bare InP (001) slab with a mixed-dimer 2×4 reconstruction, neutral Te atom on P's site, 2.77 nm² supercell by r2SCAN+rVV10 (remark: this method missed its lab check) -> segregation energy from the seventh atomic layer to the top atomic layer (negative if favourable) -1.21 eV, segregation energy from the seventh atomic layer to the third atomic layer (negative if favourable) -0.62 eV, segregation energy from the seventh atomic layer to the fifth atomic layer (negative if favourable) -0.20 eV
clean GaAs(001)(2×4)-β2, neutral P atom on As's site, 2.55 nm² supercell by r2SCAN+rVV10 (remark: this method missed its lab check) -> segregation energy from the seventh atomic layer to the top atomic layer (negative if favourable) 0.29 eV, segregation energy from the seventh atomic layer to the third atomic layer (a fourfold site) (negative if favourable) -0.07 eV, segregation energy from the seventh atomic layer to the third atomic layer (a threefold site next to one anion) (negative if favourable) 0.30 eV, segregation energy from the seventh atomic layer to the fifth atomic layer (negative if favourable) -0.02 eV
clean InP(001)-2×4 with mixed dimers, neutral Sb atom on P's site, 2.77 nm² cell by r2SCAN+rVV10 (remark: this method missed its lab check) -> segregation energy from the seventh atomic layer to the top atomic layer (negative if favourable) -0.82 eV, segregation energy from the seventh atomic layer to the third atomic layer (negative if favourable) -0.38 eV, segregation energy from the seventh atomic layer to the fifth atomic layer (negative if favourable) -0.12 eV
bare GaP (001) slab with a mixed-dimer 2×4 reconstruction, neutral C atom on P's site, 2.36 nm² supercell by rev-vdW-DF2//r2SCAN+rVV10 (remark: r2SCAN+rVV10 missed its lab check; includes a rearrangement of the surface) -> segregation energy from the seventh atomic layer to the top atomic layer (negative if favourable) 0.77 eV